First-principles data

compound	system	method	remark	energy barrier for hopping into an adjacent Zr vacancy [eV]
Si_Zr in a-ZrB2	mean over sites	PBEsol on r²SCAN geometries	not checked against measurements; a learned potential made the glass; some hops end in hardly any well; sites were chosen for an easy hop of the host's atom	0.56